Computed values

We ran MN15-L on Ag2ZnSiTe4 [I-42m] and found that its direction-averaged hole mass m_h (harmonic mean) is 0.223 m0.
We ran r²SCAN on Ga2Ge3Lu2O14Si [C2/m, #12] (remark: doubtful) and found that its direction-averaged hole mass m_h (harmonic mean) is 1.562 m0.
We ran r2SCAN-L on Cd2Se2TeZn [P3m1, #156] and found that its direction-averaged hole mass m_h (harmonic mean) is 0.235 m0.
When MgZn4Te5 [I-4m2] is calculated with r²SCAN, the direction-averaged hole mass m_h (harmonic mean) is 0.277 m0.
We ran r²SCAN on SSe2Sr3 [Immm, #71] and found that its direction-averaged hole mass m_h (harmonic mean) is 0.497 m0.
When CaO2Zn [Cmcm, #63] is calculated with r²SCAN, the direction-averaged hole mass m_h (harmonic mean) is 1.229 m0.
When F2HLi3 [Immm, #71] is calculated with r²SCAN (remark: doubtful), the direction-averaged hole mass m_h (harmonic mean) is 1.470 m0.
When Al3As2BP2 [Pmm2, #25] is calculated with LAK, the direction-averaged hole mass m_h (harmonic mean) is 0.342 m0.
We ran mBJ on Cs4P2Zn [R-3m, #166] and found that its direction-averaged hole mass m_h (harmonic mean) is 1.676 m0.
When BaCaO6Os [P3, #143] is calculated with GGA-PBEsol (remark: doubtful), the direction-averaged hole mass m_h (harmonic mean) is 2.112 m0.
We ran GGA-PBEsol on Mg5ZnS2Te4 [Cm] and found that its direction-averaged hole mass m_h (harmonic mean) is 0.688 m0, its Hill shear modulus is 14.80 GPa, its VRH-averaged elastic modulus E is 39.88 GPa, its highest Gamma-point phonon wavenumber of the calculated cell is 334.5 1/cm, its formation energy referenced to the Imm2 phases of Zn3STe2 and Mg3STe2 is 20.05 meV/atom and its Poisson's ratio (Hill) is 0.347.
We ran LDA+SOC on CaLiP [P-6m2, #187] (remark: doubtful) and found that its direction-averaged hole mass m_h (harmonic mean) is 0.517 m0.
When HgMgS3Zn [P3m1, #156] is calculated with HLE17, the direction-averaged hole mass m_h (harmonic mean) is 0.589 m0.
When BaC3Cd2N6 [C2/m, #12] is calculated with BLYP, the direction-averaged hole mass m_h (harmonic mean) is 1.088 m0 and the formation energy referenced to the R-3m phases of CdCN2 and BaCN2 is 11.78 meV/atom.
We ran r²SCAN on C4GeSn5 [I-4, #82] and found that its direction-averaged hole mass m_h (harmonic mean) is 0.109 m0.
When RbS2Tl [P-6m2, #187] is calculated with SCAN+rVV10 (remark: doubtful), the direction-averaged hole mass m_h (harmonic mean) is 1.478 m0.